Fe₃V (I4/mmm) by PBEsol (remark: doubtful) → volume 11 Å³ per atom